crystal; symmetry; system; theory; remark; result
TaNbW2Co12; P3m1; neutral Ta-on-Co antisite (next to 8 Co, 1 Nb and 3 W), 48-atom cell; GGA-PBEsol; -; "density of states within about 0.4 eV of the Fermi energy 0.906 states/eV per atom; spin polarization P close to the Fermi level -1.55 %; total spin moment ms of the cell 3.057 Bohr magnetons; highest spin moment of any atom 0.275 Bohr magnetons"
B2CoFeNi2; Cm, monoclinic; point defect Mn_Co, sublattice concentration 1/6; GGA-PBEsol; -; "density of states within about 0.4 eV of the Fermi energy 0.893 states/eV per atom; spin polarization P close to the Fermi level -36.31 %; total spin moment ms of the cell 18.57 Bohr magnetons; highest spin moment of any atom 2.073 Bohr magnetons"
Au (gold); Fm-3m, cubic; point defect Ge_Au, sublattice concentration 1/27; HSE; doubtful; density of states within about 0.4 eV of the Fermi energy 0.219 states/eV per atom
PRhZr; Pnma, orthorhombic; point defect Fe_Rh, sublattice concentration 1/8; LDA; -; density of states within about 0.4 eV of the Fermi energy 0.392 states/eV per atom
Au4Mg4Sr3; Immm, orthorhombic; point defect Ni_Au (9-fold site), sublattice concentration 1/12; r²SCAN; -; density of states within about 0.4 eV of the Fermi energy 0.465 states/eV per atom
TiIr7; Fm-3m; Rh substituting for Ir (next to 10 Ir and 2 Ti), 1 in 28; r²SCAN; -; density of states within about 0.4 eV of the Fermi energy 0.708 states/eV per atom
Zr6TiC7; R-3m; neutral N interstitial, 42-atom cell; GGA-PBEsol; -; density of states within about 0.4 eV of the Fermi energy 0.217 states/eV per atom
Cu4Hf3Si2; P-62m, hexagonal; point defect Co_Cu (12-fold site), sublattice concentration 1/12; GGA-PBEsol; -; density of states within about 0.4 eV of the Fermi energy 0.384 states/eV per atom
HfIn15Pt24; P-6m2, hexagonal; -; r²SCAN; -; density of states within about 0.4 eV of the Fermi energy 0.233 states/eV per atom
AlNiTa4; P4/mcc, tetragonal; point defect Ge_Al, sublattice concentration 1/4; GGA-PBEsol; -; density of states within about 0.4 eV of the Fermi energy 0.732 states/eV per atom
Ca2ScPd3As4; P-4m2; Zr substituting for Sc, 1 in 4; HSE; -; density of states within about 0.4 eV of the Fermi energy 0.274 states/eV per atom
La2CuZn4Ga3; P-4m2; -; r²SCAN; -; density of states within about 0.4 eV of the Fermi energy 0.435 states/eV per atom
AlCaPt2Si; P4/nmm, tetragonal; neutral point defect C_i, 30 atoms/cell; r²SCAN; -; density of states within about 0.4 eV of the Fermi energy 0.372 states/eV per atom
Al5Ir; I4/mcm, tetragonal; neutral point defect V_Ir, 48 atoms/cell; r2SCAN+SOC; -; density of states within about 0.4 eV of the Fermi energy 0.296 states/eV per atom
Al8NiY2; P4/mmm, tetragonal; neutral point defect Ni_Al (site 3 of 3), 33 atoms/cell; LDA; -; density of states within about 0.4 eV of the Fermi energy 0.328 states/eV per atom
Sn2Ge3; C2/m; P substituting for Ge (site 2 of 3), 1 in 18; LDA; -; density of states within about 0.4 eV of the Fermi energy 0.178 states/eV per atom
MgFeBi2O6; R3; As substituting for Bi (site 2 of 2), 1 in 8; HSE; -; "density of states within about 0.4 eV of the Fermi energy 0.075 states/eV per atom; spin polarization P close to the Fermi level 99.80 %; total spin moment ms of the cell 18 Bohr magnetons; highest spin moment of any atom 4.101 Bohr magnetons"
Ge6VZr2; C222, orthorhombic; -; r²SCAN; -; density of states within about 0.4 eV of the Fermi energy 0.386 states/eV per atom
Al2PtSr; R-3m, rhombohedral; neutral point defect V_Sr, 32 atoms/cell; r²SCAN; -; density of states within about 0.4 eV of the Fermi energy 0.444 states/eV per atom
CaGaSiZn2; I-4m2, tetragonal; -; HSE; -; density of states within about 0.4 eV of the Fermi energy 0.195 states/eV per atom
Ca2SrZn2; C2/m, monoclinic; point defect Na_Sr, sublattice concentration 1/5; HSE; -; density of states within about 0.4 eV of the Fermi energy 0.686 states/eV per atom
Mg2Sn2Sr; P4/nmm, tetragonal; neutral point defect Sr_i, 30 atoms/cell; HISS; -; density of states within about 0.4 eV of the Fermi energy 0.120 states/eV per atom
θ-Al2Cu; -; -; HSE; -; density of states within about 0.4 eV of the Fermi energy 0.288 states/eV per atom
Ba2CuO3; Immm, orthorhombic; point defect Bi_Cu, sublattice concentration 1/5; BEEF-vdW; doubtful: the average over energy may be far from the value at the Fermi level itself, and can even change the other way; density of states within about 0.4 eV of the Fermi energy 0.150 states/eV per atom